| formula | space group | case | theory | remark | result | experiment |
|---|---|---|---|---|---|---|
| Sr23CePoTe7O48 | P-1, triclinic | - | r2SCANh | - | decomposition energy (negative if stable) 23 meV atom⁻¹ | - |
| Sr4CdSn11O16 | P1, triclinic | - | DFT-r2SCAN | - | calculated minimum direct energy gap 1.94 eV; calculated Eg (with SOC) 1.94 eV | - |
| LaPdGe | I41md, tetragonal | - | DFT-r2SCAN | - | heat of formation -1.01 eV/atom | - |
| NdTaO4 | P21/c, monoclinic | - | DFT-HSE06 | 4f levels left out | calculated E_gap 5.20 eV | - |
| Rb3W2Si2N8 | P-4m2, tetragonal | - | DFT-r2SCAN | the magnetic order is undecided | maximum local magnetic moment 0.11 μB; μ0M 0.04 T; abs(P(EF)) 39 %; ferromagnetic stabilization energy relative to the lowest competing magnetic order 1 meV per magnetic atom | - |
| MnCo7 | Fm-3m, cubic | - | DFT-r2SCAN | - | average volume per atom 11.2 Å^3/atom | - |
| alpha-cristobalite GeO2 | - | - | DFT-HSE06 | - | calculated E_gap 5.50 eV | GeO2 (rutile, P42/mnm): optical gap = 5.35 eV (direct-allowed transition) |
| Tl3YF6 | P21/c, monoclinic | - | DFT-r2SCAN | - | average volume per atom 20.4 Å^3/atom | - |
| Zr5Ag2H8 | I4/mmm, tetragonal | (103) slab | DFT-PBEsol | - | electron work function 3.89 eV | - |
| CsCu3O2 | R-3m | (0001) surface | r2SCAN+U+rVV10 | - | IP 2.12 eV | - |
| Ta2S | P2/c, monoclinic | - | DFT-r2SCAN | - | net spin moment 0.00 μB/atom | - |
| NiBi2 | P63/mmc | - | OFR2 | - | net spin moment 0.00 μB/atom | - |
| V4Mn5Co | C2/m | - | DFT-r2SCAN | - | net spin moment 0.49 μB/atom | - |
| Zr3CTe | Cmcm, orthorhombic | - | DFT-r2SCAN | - | heat of formation -0.90 eV/atom | - |
| Ni5GeBi | I4/mmm, tetragonal | - | DFT (LDA) | - | bulk modulus B 168 GPa | - |
| Rb9Sc8O16 | P-6m2, hexagonal | - | r2SCAN+rVV10 | - | net spin moment 0.00 μB/atom | - |